DFT results

FeNbB3 [#63]
functional: r²SCAN
C44: 202 GPa
C55: 234 GPa
C66: 201 GPa

KNaFeO3 [C2/c]
functional: r2SCAN+SOC
MAE density: 0.98 MJ/m³
MCA energy: 0.50 meV per magnetic atom

Na5NiO5C [#25]
functional: r2SCAN+U shifted to the HSE06 gap
long-wavelength limit of the optical refractive index n∞: 1.65
ε∞: 2.72
RI at 589 nm: 1.70
zero-frequency electronic birefringence Δn(0): 0.112
optical birefringence at 589 nm: 0.139
Abbe number Vd: 15

HfFe2Ba3O9 [#164]
functional: r2SCAN+U
shear modulus μ: 91.8 GPa
tensile modulus: 229 GPa
Poisson's ratio: 0.25
theoretical density: 7.16 g/cm^3
bulk modulus (K): 151 GPa
AU: 0.22

lisiguangite (PtCuBiS3)
functional: r²SCAN
average Bader volume of Bi: 23.1 Å3
average Bader volume of Cu: 13.3 Å3
average Bader volume of Pt: 20.1 Å3
average Bader volume of S: 21.6 Å3

Zn9Pd2Ca [#191]
functional: r²SCAN
NN Pd–Zn separation: 2.49 Å
minimum Ca–Ca interatomic distance: 2.98 Å

SnCdLi2 [#225]
functional: r²SCAN
interband contribution to ε2 at 3 eV: 7.7
interband contribution to ε2 at 5 eV: 3.0

AlRhYb [#62]
functional: r²SCAN
interband contribution to ε2 at 0.5 eV: 87
interband contribution to ε2 at 0.75 eV: 68
interband contribution to ε2 at 1 eV: 36
interband contribution to ε2 at 1.25 eV: 34
interband contribution to ε2 at 1.5 eV: 26
interband contribution to ε2 at 2 eV: 17

VHf3C2As2 [#156]
functional: r²SCAN
plasma energy: 2.48 eV
vF,rms: 3.04 ×10⁵ m/s
electrical resistivity times electron MFP: 26.8 ×10⁻¹⁶ Ω m²
minimum plasma energy ħω_p: 1.60 eV
highest plasma frequency ωp in any direction: 2.82 eV
resistivity × MFP along the best axis: 21.5 ×10⁻¹⁶ Ω m²

La7GeN5 [#63]
functional: r²SCAN
number of electrons in occupied 4p states per Ge atom: 2.9
centroid of the occupied Ge 4p PDOS (EF = 0): -1.55 eV
number of electrons in occupied 2p states per N atom: 4.0
centroid of the occupied N 2p PDOS (EF = 0): -2.67 eV

Yb3Ge5 [#189]
functional: r²SCAN
remark: metallic, and in good metals electrons carry most of the heat
ratio of bulk modulus to shear modulus: 1.24
vl: 3.77 km/s
speed of sound (transverse waves): 2.35 km/s
average sound speed v_avg: 2.59 km/s
Debye characteristic temperature: 278 K
lower limit of lattice thermal conductivity: 0.61 W/(m·K)

RbTiI3 [P1]
functional: r2SCAN+U+rVV10
C45: 0.0 GPa
C46: -0.1 GPa
C56: 0.0 GPa